Cu1 Zn3 Zr2 (P63/mmc); DFT-r2SCAN; free-carrier plasma energy without interband screening 3.69 eV; unscreened plasma energy (minimum over polarisation directions) 2.99 eV; lowest plasmon energy 14.81 eV; −ε′/ε″ (633 nm) 0.29; αs (opaque sample) 40 %; daylight transmittance of a 10 nm film 28 %
Au1 Ir1 Zr2 (P4/mmm); DFT-r2SCAN; free-carrier plasma energy without interband screening 5.17 eV; unscreened plasma energy (minimum over polarisation directions) 3.20 eV; lowest plasmon energy 12.92 eV; −ε′/ε″ (633 nm) 0.56; αs (opaque sample) 35 %; daylight transmittance of a 10 nm film 33 %
Y3Ag (Pnma); DFT-r2SCAN; free-carrier plasma energy without interband screening 1.35 eV; lowest plasmon energy 11.77 eV; −ε′/ε″ (633 nm) 0.17; αs (opaque sample) 44 %; daylight transmittance of a 10 nm film 26 %; spectral width of the hyperbolic regime 0.00 eV
Pt3 Zn1 (C2/m); DFT-r2SCAN; free-carrier plasma energy without interband screening 5.91 eV; unscreened plasma energy (minimum over polarisation directions) 4.78 eV; −ε′/ε″ (633 nm) 0.56; αs (opaque sample) 30 %; daylight transmittance of a 10 nm film 23 %; spectral width of the hyperbolic regime 0.00 eV
Cu1 Mg1 Pd6 (P4/mmm); DFT-r2SCAN; free-carrier plasma energy without interband screening 5.95 eV; −ε′/ε″ (633 nm) 0.62; αs (opaque sample) 29 %; daylight transmittance of a 10 nm film 25 %; spectral width of the hyperbolic regime 0.00 eV; average interband contribution to Im(ε) in the 800–2500 nm range 35
Al1 Ce5 (P6/mmm); DFT-r2SCAN; free-carrier plasma energy without interband screening 1.89 eV; unscreened plasma energy (minimum over polarisation directions) 1.84 eV; lowest plasmon energy 11.86 eV; −ε′/ε″ (633 nm) 0.22; αs (opaque sample) 34 %; daylight transmittance of a 10 nm film 15 %
Au6 In4 Sr1 (P-6); DFT-r2SCAN; free-carrier plasma energy without interband screening 5.07 eV; unscreened plasma energy (minimum over polarisation directions) 4.73 eV; lowest plasmon energy 10.42 eV; −ε′/ε″ (633 nm) 1.1; αs (opaque sample) 25 %; daylight transmittance of a 10 nm film 30 %
Fe1 Ga1 Ir1 (P-62m); DFT-r2SCAN; free-carrier plasma energy without interband screening 3.95 eV; unscreened plasma energy (minimum over polarisation directions) 3.83 eV; lowest plasmon energy 19.35 eV; αs (opaque sample) 42 %; daylight transmittance of a 10 nm film 19 %; spectral width of the hyperbolic regime 0.00 eV